r²SCAN gives an O atom (bonded to 3 In and 1 Zn; 3.96 Å from the defect) at an O vacancy with one H 3.9 Å away (charge +1; as H on metal; the missing O was bonded to 1 In and 3 Zn; the metals nearest to the vacant site are Zn at 2.0 Å, Zn at 2.1 Å, Zn at 2.4 Å, In at 2.5 Å and In at 3.0 Å) in amorphous indium gallium zinc oxide with an atomic ratio of In:Ga:Zn = 3:1:1 (remark: such values missed their lab check; a learned potential made the glass) a ¹⁷O quadrupole coupling constant (C_Q) of -2.32 MHz and an EFG asymmetry parameter η of 0.40.
ωB97M-V/SMD//B3LYP-D4 gives the cleavage of the Si–O bond by aqueous H2PO4⁻ in the Si(OSiH3)(OH)F-OSiH3 cluster model of SiO2 (3 further explicit waters, etchant at 1 mol/L, associative path) (remark: this method missed its lab check) a ΔG_RC relative to isolated reactants (T = 25 °C) of -1.7 kJ mol⁻¹, a first transition-state free energy referenced to the reactants at infinite separation (silicon–oxygen bond formation, 25 °C) of 18.5 kJ mol⁻¹, a free energy of the adduct intermediate relative to the isolated reactants at 25 °C of 11.4 kJ mol⁻¹, a ΔG‡ of the second TS (Si–O scission with H transfer, 25 °C) measured from the separated reactants of 38.1 kJ mol⁻¹ and a product-complex free energy at 25 °C, referenced to the free reactants of 17.7 kJ mol⁻¹.
optB86b-vdW on r2SCAN geometries gives solute Au atoms in Nb4N3 (space group I4/mmm, no. 139) (rich limits set by the pure elements or spontaneous vacancies, ignoring other compounds) (remark: the same calculation in r2SCAN missed its lab check; this route is in doubt) an equilibrium activation energy for diffusion by the Nb vacancy mechanism, relative to its most stable site (Nb-rich limit) of 5.10 eV and an equilibrium activation energy for diffusion by the Nb vacancy mechanism, relative to its most stable site (N-rich limit) of 3.09 eV.
RPBE ΔSCF on r2SCAN+rVV10 geometries predicts that a surface Co atom (bonded to 9 Co, and to O of the adsorbate; 0.1 Å above the adsorbate-free surface's top heavy atom; one of 2 alike) beside the adsorbed product of the step H2O → OH* + H* (H2O dissociates at a bond to H) on bare Co(0001) (coverage 1.19 per nm²) (remark: the product may have lower forms; about the mean of a spin-split line) has a binding energy offset of the cobalt 2p3/2 photoemission peak from the substrate's own peak of -0.14 eV.
RPBE on rescaled rev-vdW-DF2 geometries predicts that the δ-Ni2Si(100) slab in which one Ni atom 0.7 Å below the Ni-terminated surface is replaced by Sc (axes b < a < c, Sc relaxes off the site) (remark: the same calculation in rev-vdW-DF2 missed its lab check on pure metals; run without spin, though it may be magnetic; reference state: a whole plane shifted sideways, so it may depend on the slab's size) has an energy of segregation from the corresponding site 3.8 Å deep to this site (negative if favorable) of -0.90 eV.
rev-vdW-DF2 predicts that the band of the antisymmetric C-H stretch of CH3 bonded to N (the higher in wavenumber of 2 such; 6 modes per cell) at the reacting site after the step Hf(NEtMe)4 → Hf(NEtMe)3* + NEtMe* on bare buckled-dimer Ge(100)-p(2×2) surface (1.3 nm² cell) (remark: the product may have lower forms) has an average length of the bonds undergoing the stretching vibration of 1.103 angstrom.
r²SCAN predicts that an O atom (bonded to 1 In, 1 Ga and 1 Zn; 2.79 Å from the defect) at interstitial H (charge -1; as a hydroxyl; nearest metals Ga at 2.5 Å, Zn at 2.6 Å, Zn at 2.6 Å, Zn at 2.9 Å and Ga at 2.9 Å) in amorphous indium gallium zinc oxide with an atomic ratio of In:Ga:Zn = 1:1:4 (remark: not checked against measurements; a learned potential made the glass; it may ionize in a larger cell; metals trap two of the electrons, and in HSE06 such forms are almost never as stable as charge +1; without the cell's charged background, about 0.2 eV higher per unit of positive charge; with the core hole its sign may differ) has an initial-state contribution to the O 1s binding energy shift from the average over O atoms in the defect-free film of -0.64 eV and an O 1s BE shift (initial state only, same atom, defective minus pristine) of -0.42 eV.
HSE06 predicts that S at a regular As–As bond near the interface of Al2O3 on In0.5Ga0.5As(001) with an As-terminated surface (1.2 Å into the In0.5Ga0.5As from interface 1, the upper As-terminated (001) face of In0.5Ga0.5As against Al2O3) (remark: one site in one model; the passivant doesn't stay bonded at the defect; includes a wider rearrangement of the stack; this method missed its lab check) has a trap energy E_T − E_V for the +1/0 transition, with respect to the In0.5Ga0.5As valence band of 0.17 eV.
HSE06-D3(BJ)//r2SCAN+rVV10 gives the reaction Si-H* + Mg(EtCp)2 → Si-Mg(EtCp)* + EtCpH (ligand exchange on a hydrogen-ended surface) on Si(100)-(2×1), with one H on each dimer atom (1.18 nm² cell) (remark: not checked against measurements) a pre-reaction adsorption energy (negative = energetically favorable) of -0.85 eV, an E(separated products) − E(separated reactants) of 0.31 eV, a ΔE (separated reactants → adsorbed products, before desorption) of -0.32 eV and a volatile by-product desorption energy of 0.63 eV.
r2SCAN+rVV10 gives the reaction Si-O + NH3 → Si-NH2 + H-O of one molecule with one Si-O bond in densified amorphous SiO2 (mean over 3 typical bonds) (remark: this method missed its lab check on reaction energies; the glass is a bond-switching model; at some sites the attacked bond doesn't fully break) an E(product) − E(empty glass) − E(free molecule) of 1.33 eV.
optB88-vdW//rev-vdW-DF2 gives the reaction Rh(CH2CHCH2)(CO)2* → Rh(CO)2* + CH2CHCH2* on Si-terminated MnP-type RhSi(011) (axes b < a < c) precovered with 7.6 I per nm² (1.58 nm² cell) (remark: the same calculation in rev-vdW-DF2 missed its lab check on clean surfaces' barriers; the surface itself rearranges; the layer rearranges into a higher form than its reference, and a lower one may exist; only an estimate, as no saddle converged) a TS energy vs. gas-phase reactant of 1.85 eV.
PBEsol ΔSCF on r2SCAN+rVV10 geometries gives a C atom (in CH3N; bonded to 3 H and N) of the adsorbed product of the step NMe2* → NMe* + CH3* (earlier: NMe2 is adsorbed alone) on clean W(110) (coverage 0.88 per nm²) (remark: not checked against measurements; the product may have lower forms) a core-level C 1s binding-energy shift (relative to C bonded to 3 H and N in gaseous HNMe2, after adding the adsorbate-free surface's work function) of -1.30 eV.
HSE06 gives In incorporated on the Ga sublattice next to a Ga-site vacancy in wurtzite gallium(III) nitride (space group P6_3mc, no. 186) (net spin 3 μB at charge 0 and 2 μB at charge -1) (remark: the spin is unsure; such values missed their lab check) a luminescence band width at 0 K for capture of a hole by the defect with charge -1 of 0.34 eV.
PBE0-D3(BJ)/SMD//B3LYP-D4 predicts that HF2⁻ attack on the Si–N bond of Si(SiH3)2(NH2)–NHSiH3 (SiRN cluster model) in water (3 further explicit waters, etchant at 1 mol/L, an alternative to the lowest path found, associative path) (remark: this method missed its lab check; ωB97M-V's Si-N barriers are far below those from measured etch rates) has a maximum Gibbs energy rise from the reactants or any minimum to a later transition state at 25 °C of 58.3 kJ mol⁻¹.
PBEsol + harmonic transition-state theory on rescaled r2SCAN geometries and vibrations gives migration of the P interstitial in platinum (space group Fm-3m, no. 225) (remark: not checked against measurements; run without spin, though r2SCAN would give the crystal moments; the small cell strains the saddle, raising its energy; most of the impurity would be trapped at vacancies, so a measured diffusivity would be lower) a log10 of the diffusion coefficient in m²/s at 100 °C of -21.7, a log10 of the diffusion coefficient in m²/s at 400 °C of -14.8, a log10 of the diffusion coefficient in m²/s at 800 °C of -11.6, an activation energy for diffusion from the Arrhenius slope at 400 °C of 1.15 eV and a base-10 logarithm of the Arrhenius prefactor for diffusion in m²/s at 400 °C of -6.2.
harmonic transition-state theory on r2SCAN+rVV10//rev-vdW-DF2 predicts that PF3(a) → PF2(a) + F(a) on the Rh(100) facet (remark: the same calculation in rev-vdW-DF2 missed its lab check on barriers) has a log₁₀ of the forward rate constant k_f (s⁻¹) at 200 °C of 2.8, a log₁₀ of the forward rate constant k_f (s⁻¹) at 300 °C of 4.5, a log₁₀ of the forward rate constant k_f (s⁻¹) at 400 °C of 5.8, a log10 of the site-normalized backward rate constant in s⁻¹ at unit coverages, 300 °C of 3.5 and a log10 of the reaction probability per incident gas molecule at 300 °C of 0.0.
rev-vdW-DF2 gives Al(CH3CH(CH2)CH3)I adsorbed on Al-terminated D023-ZrAl3(110) a q_ads (Bader) of -0.56 e, a ΔΦ_ads at an area of 1.47 nm² per adsorbate of 0.02 eV and a highest unscaled harmonic adsorbate frequency ω_max of 2999 cm⁻¹.
LAK with a full core hole on r2SCAN geometries predicts that an O atom (neighbours Ga at 1.82 Å (which has 4 O), Ga at 1.84 Å (5 O), Ga at 2.34 Å (4 O); 2.8 Å from the defect) at an O vacancy (charge 0; the missing O was bonded to 3 Ga; nearest metals Ga at 1.7 Å, Ga at 1.7 Å, Ga at 2.1 Å, Ga at 3.1 Å and Ga at 3.2 Å) in amorphous Ga2O3 (remark: such values missed their lab check; a learned potential made the glass) has a defect-induced shift of the same atom's O K-edge onset of -0.62 eV and a shift in the center of gravity of the O K-edge absorption relative to the same atom without the defect of -0.49 eV.
r²SCAN gives an O atom (bonded to 3 In; 3.08 Å from the defect) at an O vacancy holding one H (charge +1; as H on metal; the missing O was bonded to 4 In; nearest metals In at 2.3 Å, In at 2.4 Å, In at 2.5 Å, In at 2.6 Å and In at 3.5 Å) in amorphous In2O3 (remark: not checked against measurements; a learned potential made the glass; without the cell's charged background, about 0.2 eV higher per unit of positive charge; with the core hole its sign may differ) an initial-state contribution to the O 1s binding energy shift from the average over O atoms in the defect-free film of 0.03 eV and an O 1s BE shift (initial state only, same atom, defective minus pristine) of 0.29 eV.
r2SCAN+rVV10 predicts that initially unpassivated 4H-SiC(11-20) with 18.6 nm⁻² adsorbed Cl (1.07 nm² cell) (remark: a rebuilt layer, which a real surface needn't reach; from a provisional projection) has a pre-modification ⟨ICOHP(Si–C)⟩ over unbroken backbonds of outward-displaced surface Si coordinated by 3 added Cl of -9.28 eV and an avg. intact Si-C back-bond ICOHP (after modification, lifted surface Si bonded to 3 added Cl) of -7.08 eV.
HSE06 predicts that Te incorporated on the P sublattice next to a Ga-site vacancy in 3C-gallium(III) phosphide (in its lowest form at each charge) (remark: the spin is unsure; it may have changed its form; not checked against measurements) has a (0/-1) transition level above the valence band maximum under -2% biaxial (001) in-plane strain, for the lowest-energy orientation of 0.485 eV.
HSE06 on r2SCAN geometries predicts that InP (F-43m) with Ga replacing 3.12% of the In atoms (6.1×10²⁰ cm⁻³) (periodic array of neutral dopants, at the undoped r2SCAN+rVV10 lattice, no spin-orbit coupling) (remark: not checked against measurements) has a ratio of free-carrier concentration in the host bands to dopant concentration of 0.00, a calculated undoped host band gap of 1.397 eV and a calculated energy gap between the highest occupied and lowest unoccupied bands of the doped cell on the k-point mesh of 1.375 eV.
TASK predicts that O_i point defect near the interface of a-HfO2 on a-In3GaZn2O8 (5.9 Å into the amorphous HfO2 from interface 1, bonded to 2 Hf + 1 O at charge +2, bonded to 3 Hf at charge -2) (remark: one site in one model; includes a wider rearrangement of the stack; the defect moves or rebonds away from this site; not converged with the cell's size; its depth differs with its charge; the same calculation in HSE06 missed its lab check) has an effective U for charge state -1 of -0.78 eV.
PBEsol ΔSCF on r2SCAN geometries predicts that Nb incorporated on the Zr sublattice next to a F interstitial in monoclinic zirconium dioxide (space group P2_1/c, no. 14) (charge 0, atom: O with 1 Nb at 1.92 Å and 2 Zr at 2.16 to 2.24 Å, 1.9 Å from the defect) (remark: such values missed their lab check) has an O 1s binding energy shift with respect to the corresponding site in the pristine bulk of 0.48 eV and an O 1s binding energy minus its site-averaged value in the defect-free lattice of 0.26 eV.
r²SCAN predicts that Co incorporated on the Mo sublattice in molybdenum disilicide (space group I4/mmm, no. 139) (rich limits set by the pure elements or spontaneous vacancies, ignoring other compounds) (remark: not checked against measurements; may not be converged with the cell's size) has a heat of solution of bulk cobalt at the Mo-rich limit of 2.04 eV and a heat of solution of bulk cobalt at the Si-rich limit of 0.63 eV.
transition-state theory on PBEsol with r2SCAN+rVV10's prefactor predicts that an isolated Bi adatom at the B-type step (triangular microfacet) on Cu(111) (remark: the same calculation in r2SCAN+rVV10 missed its lab check on barriers) has an edge-diffusion jump rate per path along the base of the step at 25 °C of 6.4e+06 s⁻¹, an edge-diffusion jump rate per path along the base of the step at 100 °C of 7.3e+07 s⁻¹, an edge-diffusion jump rate per path along the base of the step at 250 °C of 1.2e+09 s⁻¹ and an edge-diffusion jump rate per path along the base of the step at 400 °C of 5.5e+09 s⁻¹.
harmonic transition-state theory on r2SCAN+rVV10//rev-vdW-DF2 predicts that the reaction Ir(EtCp)(CO)2* → Ir(EtCp)(CO)* + CO* on Ir(111) (remark: the same calculation in rev-vdW-DF2 missed its lab check on barriers; an adsorbate's ring lies on the surface, and has nearly left its metal) has a log₁₀ of the forward rate constant k_f (s⁻¹) at 200 °C of 10.7, a log₁₀ of the forward rate constant k_f (s⁻¹) at 300 °C of 11.1 and a log₁₀ of the forward rate constant k_f (s⁻¹) at 400 °C of 11.4.
r2SCAN with semicore states predicts that an O atom (bonded to 1 In, 1 Ga and 2 Zn at 1.85 to 2.21 Å) in amorphous indium gallium zinc oxide with an atomic ratio of In:Ga:Zn = 1:3:6 (defect-free, quenched sample 8) (remark: such values missed their lab check; a learned potential made the glass) has a ¹⁷O quadrupole coupling constant (C_Q) of 2.47 MHz.
PBEsol predicts that the band of the O-H stretch of hydrogen-bonded OH bonded to two Hf (the 3rd highest in wavenumber of 3 such; one mode per cell) at the reacting site after the step O-H* + TaCl5 → O-TaCl4* + HCl on HfO2(-111) (monoclinic, hydroxylated, terminal OH 2.3/nm², bridging OH 2.3/nm²) (1.3 nm² cell) (remark: the product may have lower forms) has an average length of the bonds undergoing the stretching vibration of 1.036 angstrom.
CCSD(T)//ωB97X-D3(BJ) gives the gas-phase dissociative electron attachment e⁻ + PH2(NiPr2) → PH2 + NiPr2⁻ (remark: not checked against measurements) a minimum energy thermochemically required for the reaction at 0 K of 1.90 eV.
r²SCAN predicts that Pd at the coincidence interface of Ru(0001) with β-Si3N4(0001) (most stable site, one solute atom per 1.58 nm², matched at 25:3 surface cells, rotated by 30°, Si3N4 strained by 2.6% and 2.6%) (remark: an idealized interface, with no sites tried inside the Si3N4) has a nearest Ru neighbor distance of the Pd solute of 2.65 angstrom, a nearest Si neighbor distance of the Pd solute of 2.78 angstrom, a nearest N neighbor distance of the Pd solute of 2.93 angstrom, a net Bader charge of the Pd solute of -0.19 e and a site volume of the Pd solute from Voronoi tessellation of 15.5 Å3.
HSE06 ΔSCF on r2SCAN+rVV10 geometries predicts that an O atom (in C2H3O2; bonded to C; accepting 2 H bonds from O) of reacted acetic acid (split into C2H3O2 (on Zn) and H (on O)) on hydroxylated wurtzite ZnO(10-10), with 3.0 terminal OH, 3.0 bridging OH and 3.0 H2O per nm² (coverage 0.75 per nm²) (remark: not checked against measurements; other products may be lower) has an O 1s core-level shift (CLS) from the line of O bound to C in gas-phase AcOH of -1.74 eV.